At the HSE06-D3(BJ)//r²SCAN+rVV10 level, the reaction O-[C3H9Si]* + HfCp(OMe)3 → O-Hf(C5H5)(OMe)2* + [C3H9Si]OMe (HfCp(OMe)3 = (cyclopentadienyl)trimethoxohafnium) at a full inhibitor layer of (dimethylamino)trimethylsilane (bound by SiMe3(NMe2) + H* → SiC3H9* + C2H7N; 2.5 per nm²) on amorphous HfO2 with 6.7 OH per nm² (1.19 nm² cell) (remark: not checked against measurements; one patch of a glass that a learned potential made) shows a reaction energy (from the separated reactants to the adsorbed products) of 0.03 eV.
At the HSE06-D3(BJ)//r²SCAN+rVV10 level, the reaction MoCl5 → MoCl4(Cl)* + Cl* (in which the surface's Si-Cl bond parts, with what it took from the surface in brackets) on Cl-covered α-cristobalite SiO2(101) (Cl coverage 4.9 nm⁻²) (1.63 nm² surface unit cell) (remark: not checked against measurements) shows a reaction energy (from the separated reactants to the adsorbed products) of -0.54 eV.